Computed values

CdHgS2 (R3m, no. 160), (11-20) face, 8.4 Å film
functional: GGA-PBE
electron affinity: 4.68 eV

In4Se3S (Cm), sheet, 2 layers
functional: HSE06@PBE
remark: doubtful
electron affinity: 4.25 eV